First-principles data

Compound & Space group & System & Theory & Remark & Heat of solution of W from bulk tungsten [eV] \\
\hline
columbium carbide & Fm-3m, #225 & W interstitial defect & PBEsol on r2SCAN geometries & not checked against measurements; the ideal crystal is unstable in this method & 10.41 \\